Simulation summary

In$_{2}$Al$_{2}$As$_{3}$Sb (R3m) by PBE => calculated HOMO-LUMO energy gap ΔE$_{HL}$ 0.000 eV
ordered Ga$_{0.25}$Al$_{0.75}$P (Cc) by r2SCAN+D3(BJ) (remark: doubtful: it includes the strain energy of another functional's geometry) => ΔH$_{f}$ -0.67 eV atom⁻¹
rutile-type ZrO2 (P42/mnm), (001) surface, 4.9 Å film by LAK => electron affinity (EA) 1.92 eV; vs measured: ZrO2 (phase not stated): electron affinity = 2.07 eV
TaNbN (P31m) by PBEsol => B$_{0}$ 291 GPa
B$_{2}$TaNbO$_{8}$ (I$\bar{4}$m2), Hf$_\text{Ta}$, 1-in-4 replacement by PBE => a-axis length 6.302 Å, lattice constant c 5.527 Å, average distance from the dopant site to its 8 nearest neighbors 2.141 Å, change in average atomic volume 0.845 %
HfPtS4 (P2/m), sheet, 3 layers by PBEsol => electron affinity (EA) 5.29 eV
theta-Al$_{2}$O$_{3}$, (001) surface, 21.9 Å thick layer by MACE-MPA-0+D3(BJ) (machine-learned potential) => surface energy per unit area 1.75 J/m²; vs measured: Al2O3 (phase not stated): mean surface energy = 0.905 J/m² (polycrystal)
In$_{3}$P$_{2}$As (P3m1), neutral In$_\text{i}$, pure-element reservoirs, 24-atom supercell by MACE-MPA-0+D3(BJ) (machine-learned potential) => defect formation enthalpy ΔH$_{f}$ 2.54 eV
ZrSiC2 (Pmc21), neutral Si vacancy, 32-atom cell, from the pure elements by PET-OMat-S (machine-learned potential) => defect formation enthalpy ΔH$_{f}$ 4.01 eV
Al$_{2}$S$_{3}$ (R$\bar{3}$c), (10$\bar{1}$1) surface, 5.0 Å thick layer by HSEsol => IP 6.96 eV
ordered InP$_{0.8}$As$_{0.2}$ (Cm) by PBE+D3 => calculated width of the largest electronic gap close to E$_{F}$ 0.498 eV, calculated HOMO-LUMO energy gap ΔE$_{HL}$ 0.498 eV
AgAuIn$_{2}$O$_{4}$ (P$\bar{6}$m2), (11$\bar{2}$0) surface, 4.9 Å thick layer by PBEsol => surface energy per unit area 0.97 J/m²
MnSb, thin film exposing the (11$\bar{2}$0) face, roughly 8 Å in thickness, outermost Mn sites occupied by Pt by PBEsol => average distance from each atom to its closest neighbor 2.647 Å, thickness d from the bottommost to the topmost atom 6.345 Å, distance from a substituted site to the nearest host atom in the film 2.627 Å
cubic InAs (F$\bar{4}$3m) by PBEsol => a-axis length 6.078 Å; vs measured: a = 6.058 Å (zincblende, ambient conditions)
VCoNiSi$_{3}$ (R3m), neutral Vac$_\text{V}$, pure-element reservoirs, 24-atom supercell by PBEsol => defect formation enthalpy ΔH$_{f}$ 2.50 eV
CrMnTe2 (P-3m1), (10-10) surface, 10.6 Å film by PBEsol => average distance from each atom to its closest neighbor 2.747 Å, vertical distance between the film's topmost and bottommost nuclei 9.510 Å, smallest interatomic separation 2.731 Å